{"formula": "VTe₂ (vanadium(IV) telluride)", "sg": "P3̄m1", "xc": "HISS", "magnetic moment [μB/atom]": 0.54}
{"formula": "VRuO4", "sg": "Cmmm", "case": "on the lattice of TaRuO4", "xc": "PBEsol+SOC", "magnetic moment [μB/atom]": 0.19}
{"formula": "MnZnSn", "sg": "P4/nmm", "xc": "GGA-PBEsol", "remark": "not the ground state", "magnetic moment [μB/atom]": 0.73}
{"formula": "Cd₂MnS₃", "sg": "P6₃mc", "case": "+2% biaxial strain parallel to (112̄0)", "xc": "GGA-PBEsol", "remark": "not the ground state", "magnetic moment [μB/atom]": 0.83}
{"formula": "tetragonal rutile vanadium(IV) oxide", "case": "P = 5 GPa", "xc": "DFT-LDA", "magnetic moment [μB/atom]": 0.00}
{"formula": "MnNiF₆", "sg": "R3̄", "xc": "LDA+U", "magnetic moment [μB/atom]": 0.62, "observed": "saturation moment per atom = 0.569 μB (LiSbF6 type, 4.2 K, magnetization vs 1/H)"}
{"formula": "FeCd2Ag", "sg": "P4/mmm", "case": "+1% biaxial strain in the (001) plane", "xc": "DFT-LDA", "magnetic moment [μB/atom]": 0.60}
{"formula": "MnSnAl", "sg": "P4₂/mmc", "xc": "WC", "magnetic moment [μB/atom]": 0.52}